BLYP run on BaSr3Li4Sb4 (space group C2/m) finished: formation energy from the elements = -1.08 eV atom⁻¹
r2SCAN+D4 run on PoAlGaO₄ (space group I4̄m2) finished: formation energy from the elements = -1.90 eV atom⁻¹